First-principles data

Calculations on AlSb (space group Pbam) with r2SCAN+rVV10 yield a magnetization M of 0.00 μB/atom.
Calculations on CaThBr6 (space group Pmma) with r2SCAN+rVV10 yield an E_f of -2.06 eV per atom.
Calculations on orthorhombic RbMoReO7 (space group Cmc2_1) with r2SCAN+U+rVV10 yield a calculated direct gap Eg^dir of 2.11 eV.
Calculations on Sb on Te's site in GaTeI (space group Pnma) with r2SCAN+rVV10, against HSE06's band edges yield a dopant acceptor ionisation energy from the valence-band edge of 0.72 eV and a deepest defect energy level (above the VBM or below the CBM, whichever is closer) of 0.72 eV.
Calculations on orthorhombic copper zinc silicon selenide (Cu2ZnSiSe4) (space group Pmn2_1) with hybrid DFT (HSE06) yield a calculated direct gap Eg^dir of 1.68 eV and a calculated Eg^SOC of 1.64 eV. Measurements on Cu2ZnSiSe4 (Pmn21) find a smallest direct gap of 2.35 eV (wurtz-stannite, 300 K) and a band gap of 2.2 eV (orthorhombic, wurtzite-derived).
With hybrid DFT (HSE06), we obtain for cubic dysprosium digermanate (Dy2Ge2O7) (space group Fd-3m) (remark: 4f levels left out) a calculated direct gap Eg^dir of 5.29 eV.
With hybrid DFT (HSE06), we obtain for K3LiSi4 (space group P213) a calculated direct gap Eg^dir of 2.26 eV and a volumetric mass density of 1.66 g/cm³.
Calculations on monoclinic disodium tetrasulfide (NaS2) (space group P2/c) with r2SCAN+rVV10 yield a volumetric mass density of 1.96 g/cm³ and a cohesion energy of 3.01 eV per atom. Measurements on NaS2 (I-42d) find a density of 2.08 g/cm³.
Calculations on rhombohedral Sc2Th3N6 (space group R-3c) with DFT (r2SCAN) yield a volumetric mass density of 9.11 g/cm³ and a cohesion energy of 6.85 eV per atom.
With r2SCAN+rVV10, we obtain for AlTi2Se4 (space group P21/m) (remark: the magnetic order is undecided) a magnetization M of 0.19 μB/atom.
With DFT (r2SCAN), we obtain for NaNiP (space group P4/nmm) an E_f of -0.52 eV per atom.
With hybrid DFT (HSE06), we obtain for triclinic VP2O7 (space group P-1) a calculated band gap of 2.59 eV.